LDA predicts that HfZr5AuSn (space group Pmm2) (remark: doubtful: it includes the strain energy of another functional's geometry) has an excess enthalpy over a mechanical mixture of Pm3̄ Zr₆AuSn and Pm3̄ Hf₆AuSn of 1.424 meV/atom.
r2SCAN+SOC gives AuHf₅SnZr (space group No. 25) (remark: doubtful: it includes the strain energy of another functional's geometry) an excess enthalpy over a mechanical mixture of Pm3̄ Zr₆AuSn and Pm3̄ Hf₆AuSn of 1.902 meV/atom.